Calculated properties

* Sn at the coincidence interface of Ru(0001) with O-terminated α-quartz SiO2(0001), most stable site, one solute atom per 0.82 nm², matched at 13:4 surface cells, rotated by 13.9°, SiO2 strained by -0.9% and -0.9%: r2SCAN meta-GGA (remark: an idealized interface, with no sites tried inside the SiO2) minimum Sn-Ru distance from the solute 2.71 Å, minimum Sn-O distance from the solute 2.78 Å, minimum Sn-Si distance from the solute 3.52 Å, net Bader charge of the Sn solute 0.72 e, volume of the Voronoi polyhedron around the Sn solute 16.3 Å³